* Cu3Au-type PtCu3, +2.4% biaxial strain in the (001) plane, other dimensions held: DFT-r2SCAN mean distance to the nearest neighbour 2.636 Å, shortest distance from Pt to its first shell of neighbours 2.636 Å, longest distance from Pt to its first shell of neighbours 2.667 Å
* Ru2CuAg [No. 47], on the lattice of Ru2IrAg: DFT-PBEsol mean distance to the nearest neighbour 2.536 Å, mean distance from the Cu site to its 12 nearest neighbours 2.668 Å
* SiS2 [P42/nmc], on the lattice of GeS2: r2SCAN+D3(BJ) mean distance to the nearest neighbour 2.172 Å, mean distance from the Si site to its 4 nearest neighbours 2.172 Å
* Pb3CdSe2Te2 [No. 160], on the lattice of Hg3CdSe2Te2: DFT-r2SCAN mean distance to the nearest neighbour 2.798 Å, mean distance from the Pb site to its 4 nearest neighbours 2.889 Å
* ZrTa5Pt2 [No. 115], on the lattice of TiTa5Pt2: DFT-r2SCAN mean distance to the nearest neighbour 2.637 Å, mean distance from the Zr site to its 14 nearest neighbours 2.992 Å
* CsZn4BiAs2 [No. 123], +2% uniaxial strain along [001], other dimensions held: DFT-r2SCAN mean distance to the nearest neighbour 2.733 Å, shortest distance from As to its first shell of neighbours 2.521 Å, longest distance from As to its first shell of neighbours 2.521 Å
* Sc2GaAlN4 [No. 123], +2.4% biaxial strain in the (001) plane, other dimensions held: DFT-HSE06 mean distance to the nearest neighbour 2.148 Å, shortest distance from N to its first shell of neighbours 2.104 Å, longest distance from N to its first shell of neighbours 2.250 Å
* Rb3SeO4H [No. 215], on the lattice of Cs3SeO4H: DFT-r2SCAN mean distance to the nearest neighbour 2.280 Å, mean distance from the Rb site to its 6 nearest neighbours 3.097 Å
* K2AuCuS2 [No. 12], on the lattice of K2AuCuSe2: DFT-r2SCAN mean distance to the nearest neighbour 2.605 Å, mean distance from the S site to its 2 nearest neighbours 2.261 Å
* Ni5Ag [No. 123], on the lattice of Pd5Ag: DFT-r2SCAN (remark: doubtful: a control may not isolate what it is meant to, or may not be quite as described) mean distance to the nearest neighbour 2.526 Å, mean distance from the Ni site to its 12 nearest neighbours 2.709 Å
* PdAuIn [Imma], on the lattice of NiAuIn: DFT-PBEsol mean distance to the nearest neighbour 2.610 Å, mean distance from the Pd site to its 10 nearest neighbours 2.639 Å
* KNa2As [No. 225], on the lattice of KNa2Sb: DFT-r2SCAN mean distance to the nearest neighbour 3.338 Å, mean distance from the As site to its 8 nearest neighbours 3.338 Å
* Al2PAs [No. 11], on the lattice of Ga2PAs: DFT-r2SCAN mean distance to the nearest neighbour 2.344 Å, mean distance from the Al site to its 4 nearest neighbours 2.443 Å
* Mg3Zn2O5 [No. 139], +1.8% shear strain between [001] and [100]: DFT-r2SCAN mean distance to the nearest neighbour 2.099 Å, shortest distance from O to its first shell of neighbours 2.081 Å, longest distance from O to its first shell of neighbours 2.155 Å
* tin sesquiselenide (Sn2Se3) [No. 166], on the lattice of Sn2Te3: r2SCAN+rVV10 mean distance to the nearest neighbour 2.827 Å, mean distance from the Se site to its first shell of neighbours 2.883 Å
* Sr2AuAs [No. 160]: DFT-r2SCAN mean distance to the nearest neighbour 3.139 Å, lattice constant a 4.526 Å, lattice constant c 22.47 Å, mean distance from the Sr site to its 6 nearest neighbours 3.222 Å